Calculated properties

Crystal  Space group  Case  Theory  Remark  Result
MoF6²⁻ (aq)  -  octahedral triplet, two unpaired electrons  B3LYP-D4/C-PCM with no outer waters  -  Mo–F bond length 1.975 angstrom
atomic F adsorbed on Ir(111), with a quarter layer of O in fcc hollows (2×2)  -  adsorbate surface density 0.98 × 10¹⁸ m⁻²  r2SCAN+rVV10  not checked against measurements  E_ads (negative for stable adsorption) -3.64 eV; E_ads (vs. ½ F2) -2.78 eV
gaseous bis(1-dimethylamino-2-methyl-2-propoxo)nickel (Ni(dmamp)2)  -  Ni atom (bonded to 2 O and 2 N), isolated, in vacuum  r2SCAN ΔSCF on r2SCAN+rVV10 geometries  its lab check passed, but lacked some of these elements; functionals disagree widely; less sure for a transition metal in a compound  Ni 2p3/2 binding energy shift relative to Ni bonded to 4 C in gas-phase Ni(CO)4 -2.82 eV; initial-state part of BE(Ni 2p3/2) − BE(2p3/2 of Ni bonded to 4 C in Ni(CO)4 gas) -3.61 eV; core-hole screening part of the Ni 2p3/2 CLS relative to Ni coordinated to 4 C in an isolated Ni(CO)4 molecule 0.79 eV
reaction CH3OH* → CH3* + OH* on Ni-terminated δ-Ni2Si(100) (axes b < a < c)  -  -  harmonic transition-state theory on RPBE//rev-vdW-DF2  -  log10 of the forward rate constant in s⁻¹ at 200 °C -2.8; log10 of the forward rate constant in s⁻¹ at 300 °C -0.2; log10 of the forward rate constant in s⁻¹ at 400 °C 1.6; log₁₀(k_−1/s⁻¹), reverse step, per site with θ = 1 for each reacting adsorbate, T = 300 °C -4.2; common logarithm of the reaction probability per molecule striking the surface from the gas at 300 °C -13.8
bare TiN(100)  -  reaction [C4H7O]* + Hf(NMe2)4 → NMe2* + [C4H7O]Hf(NMe2)3* (Hf(NMe2)4 = tetrakis(dimethylamido)hafnium) at a full inhibitor layer of butanal (bound by butanal → C4H7O* + ½ H2; 5.6 per nm²), 1.78 nm² cell, gas at 10 Pa  transition-state theory on optB88-vdW//r2SCAN+rVV10  not checked against measurements; from a constrained structure, not a true saddle; the final products' energy is unknown; with estimated vibrations  base-10 logarithm of the per-site net rate in s⁻¹ at 150 °C, assuming no competing reactions -41.6; base-10 logarithm of the per-site net rate in s⁻¹ at 250 °C, assuming no competing reactions -35.1; base-10 logarithm of the per-site net rate in s⁻¹ at 350 °C, assuming no competing reactions -30.6
SiClN(C(CH3)(NCH(CH3)2))(CH(CH3)2)* → SiN(C(CH3)(NCH(CH3)2))(CH(CH3)2)* + Cl* on the Co/Si-terminated CoSi(100) surface  -  -  RPBE//rev-vdW-DF2  not checked against measurements  reaction energy with each species adsorbed separately -0.13 eV
aluminum nitride  P63mc, hexagonal  pure screw threading dislocation with b = [0001], Burgers vector [0001], line along [0001], core structure: double 6 ring, with bonds between like atoms, dipole array with cores 19 Å apart  r2SCAN  not checked against measurements  shortest Al-N bond length at the dislocation core 1.81 angstrom; d_max(Al–N) at the core 2.09 angstrom; Al–Al bond distance in the core 2.30 angstrom; N–N bond distance in the core 1.56 angstrom
P21/c Hf0.5Zr0.5O2 co-doped with 6.25% La and 6.25% Ga on the cation sublattice, charge-compensated by vacancies on 3.12% of O sites  -  relaxed lattice parameters and positions (zero stress), one Hf14Zr14La2Ga2O62 SQS, no configurational averaging  HSE06  -  mean static dielectric constant at fixed strain 19.5; smallest principal component of the clamped static dielectric tensor 16.5; intermediate principal static dielectric constant at constant strain 20.0; largest eigenvalue of the static dielectric tensor at fixed strain 21.9
dried amorphous SiO2, with strained, exposed Si and 1.4 free OH per nm²  -  reaction GeH4 → GeH3* + H* (with the H going to the surface's O, opening one of the surface's Si-O bonds), 1.45 nm² cell  optB88-vdW//r2SCAN+rVV10  not checked against measurements; one patch of a glass that a learned potential made; the slab has a lower form  adsorbed-product state energy with respect to the isolated reactants -1.14 eV
bare W(110)  -  tetrakis(dimethylamido)hafnium adsorbed on a full inhibitor layer of trimethoxy(phenyl)silane (bound by SiPh(OMe)3 → SiC9H13O3* + ½ H2; 1.3 per nm²), 1.48 nm² cell  rev-vdW-DF2//r2SCAN+rVV10  not checked against measurements  molecular adsorption energy (negative if bound) -0.94 eV
gaseous TiCl2(StBu)  -  name: (tert-butanethiolato)dichlorotitanium  ωB97M-V//ωB97X-D3(BJ)  not checked against measurements  electron affinity E(optimized neutral) − E(optimized anion) 1.88 eV
Lu-doped anatase TiO2 with 2 Lu substituting for Ti and 1 oxygen vacancy per 16 formula units  -  energetically preferred among sampled configurations, mechanically free, P1 structure  PBEsol  not checked against measurements; 4f levels left out  calculated energy gap 2.28 eV
gas-phase ion-pair dissociation e⁻ + GeH3(OH) → GeH2(OH)⁺ + H⁻ + e⁻  -  -  ωB97M-V//ωB97X-D3(BJ)  not checked against measurements  thermochemical threshold at 0 K 10.19 eV
an isolated pair of neutral O and Ne atoms  -  lowest electronic state found, relative to the separate atoms  scalar-relativistic Hartree-Fock  not checked against measurements  interaction energy ΔE_int at 0.07 Å 10412.8 eV; interaction energy ΔE_int at 0.1 Å 6190.0 eV; interaction energy ΔE_int at 0.125 Å 4338.3 eV; interaction energy ΔE_int at 0.15 Å 3189.4 eV; interaction energy ΔE_int at 0.2 Å 1921.7 eV; interaction energy ΔE_int at 0.25 Å 1264.3 eV
C-substituted Pbca ZrO2 (antipolar orthorhombic), C/(all cations) = 6.25%  -  relaxed lattice parameters and positions (zero stress), one Zr30C2O64 SQS, no configurational averaging  r2SCAN+rVV10  -  Q_Bader(C), mean 2.36 e; Q_Bader(Zr), mean 2.69 e; Q_Bader(O), mean -1.33 e
F-terminated β-Ga2O3(010) (11.6 F/nm²)  -  reaction Ga(Me2amd)2* + F* → Ga vacancy + GaF(Me2amd)2(g) (Me2amd = N,N'-dimethylacetamidinate) at a top Ga atom (originally bonded to 3 F and 2 O), 1.37 nm² slab cell  HSE06-D3(BJ)//r2SCAN+rVV10  not checked against measurements; a state may be metastable; the surface is metastable, as it has a lower form  desorption energy of the etching product 5.10 eV